DFT results

Calculations on InGa2AlO6 (indium gallium aluminum oxide) (space group R-3) with r²SCAN yield a hole mass (harmonic mean over directions) of 1.881 m_e.
Calculations on PuOF (space group P4/nmm) with PBEsol yield a lattice constant a of 3.911 Å and a lattice constant c of 5.638 Å. Experiment gives PuOF (P4/nmm) a = 4.05, c = 5.72 Å (PbFCl type).